First-principles data

formula & system & theory & remark & integrated IR intensity of a single line as high as the loss peak, per cell [km/mol] \\
\hline
a-SiO₂ surface at a coverage of 4.1 OH/nm² & loss peak (mostly the O-H stretch of hydrogen-bonded OH bonded to Si) in the infrared difference spectrum (after less before, reacting groups only, field normal to the surface, 20 cm-1 line width) of the step O-H* + SiMe3(NMe2) → O-SiMe2(NMe2)* + CH4, in-plane cell area of 1.5 nm² & r2SCAN+rVV10 & not checked against measurements; one small patch, and a learned potential made the glass; noisy force constants; the product may have lower forms & 12 \\
otherwise H-terminated Ge(110) & loss peak (mostly the Ge-H stretch of GeH bonded to three Ge) in the infrared difference spectrum (after less before, reacting groups only, field normal to the surface, 20 cm-1 line width) of the step GeH3* → GeH* + H2(g) (at two bonded surface atoms (Ge-GeH3 and Ge-H)), in-plane cell area of 1.4 nm² & r2SCAN+rVV10 & not checked against measurements; this method's intensities are noisy on Si and Ge, and weak ones by twofold or more; the product may have lower forms & 25 \\
β-Si₃N₄(0001) with 6.0 NH₂/nm² and 6.0 NH/nm² & loss peak (mostly the N-H stretch of weakly hydrogen-bonded NH bonded to two Si) in the infrared difference spectrum (after less before, reacting groups only, field normal to the surface, 20 cm-1 line width) of the step N-H* + SiH2I2 → N-SiH2I* + HI, in-plane cell area of 1.5 nm² & r2SCAN+rVV10 & not checked against measurements; the product may have lower forms & 22 \\
H-covered 4H-SiC(0001) & loss peak (mostly the Si-H stretch of SiH bonded to three C) in the infrared difference spectrum (after less before, reacting groups only, field normal to the surface, 20 cm-1 line width) of the step SiH3(g) + H* → SiH4(g) (at a surface Si atom), in-plane cell area of 1.0 nm² & r2SCAN+rVV10 & not checked against measurements; the product may have lower forms & 17 \\
hydroxylated monoclinic HfO2(-111), with 2.3 terminal OH and 2.3 bridging OH per nm² & loss peak (mostly the O-H stretch of hydrogen-bonded OH bonded to two Hf) in the infrared difference spectrum (after less before, reacting groups only, field normal to the surface, 20 cm-1 line width) of the step O-H* + SiMe3Cl → O-SiMe3* + HCl, 1.3 nm² cell & r2SCAN+rVV10 & not checked against measurements; the product may have lower forms & 37 \\
bare Ru(0001) surface & loss peak (mostly the antisymmetric C-H stretch of CH3 bonded to C) in the infrared difference spectrum (after less before, reacting groups only, field normal to the surface, 20 cm-1 line width) of the step Et* + H* → C2H6 (earlier: C2H6 dissociates at a bond to H), in-plane cell area of 1.0 nm² & r2SCAN+rVV10 & not checked against measurements; the product may have lower forms & 7.4 \\
hydroxylated α-Al2O3(0001), with 15.3 bridging OH per nm² & loss peak (mostly the O-H stretch of weakly hydrogen-bonded OH bonded to two Al) in the infrared difference spectrum (after less before, reacting groups only, field normal to the surface, 20 cm-1 line width) of the step O-HfCl3* + H2O → O-HfCl2(OH)* + HCl (earlier: HfCl4 binds at O-H and loses Cl as HCl), 1.4 nm² cell & r2SCAN+rVV10 & not checked against measurements; the product may have lower forms & 63 \\
otherwise H-terminated Si(110) & loss peak (mostly the Ge-H stretch of GeH bonded to Ge and two Si) in the infrared difference spectrum (after less before, reacting groups only, field normal to the surface, 20 cm-1 line width) of the step GeH3* → GeH* + H2(g) (at two bonded surface atoms (Ge-GeH3 and Ge-H)), in-plane cell area of 1.3 nm² & r2SCAN+rVV10 & not checked against measurements; this method's intensities are noisy on Si and Ge, and weak ones by twofold or more; the product may have lower forms & 10 \\